A Ni dopant on a Co site in tetragonal CoVSrP₂ (I4̄m2) (1-in-5 replacement) was studied in GGA-PBEsol, where its substitution energy E_sub equals -0.19 eV. Within BEEF-vdW, a Ga dopant on an Al site (next to 4 Al and 8 Pt) in monoclinic Al₃CuPt₄ (C2/m) (1-in-12 replacement) is found to have a substitution energy E_sub of 1.00 eV. A Co dopant on a Ni site (site 1 of 2) in cubic Al₁₆Ni₇Ti₆ (Fm3̄m) (1-in-7 replacement) was studied in optB88-vdW (remark: doubtful: it includes the strain energy of another functional's geometry), where its substitution energy E_sub equals -0.06 eV. A P dopant on an As site (site 1 of 3) in monoclinic SbAs₃Te₆ (P2₁/m) (1-in-12 replacement) was studied in PET-OMat-S+D3(BJ) (machine-learned potential), where its substitution energy E_sub equals 0.38 eV. A Te dopant on a Se site in orthorhombic SnCdCu₂S₂Se₂ (Fmm2) (1-in-8 replacement) was studied in HSE, where its substitution energy E_sub equals 0.52 eV. A vanadium dopant on a Cr site (site 3 of 3) in orthorhombic Rh₆MnCr₅ (Cmmm) (1-in-15 replacement) was studied in MACE-MPA-0 (machine-learned potential) (remark: not the ground state), where its substitution energy E_sub equals -0.68 eV. An Y dopant on an In site in hexagonal GaInO₃ (1-in-6 replacement) was studied in r²SCAN+D3(BJ), where its substitution energy E_sub equals -4.82 eV. Cd substituting for Au (next to 7 Ag, 3 Au and 2 Sn) in Au5Ag5Sn2 (C2/m) (1 in 15) was studied in HSE, where its substitution energy E_sub equals -0.06 eV.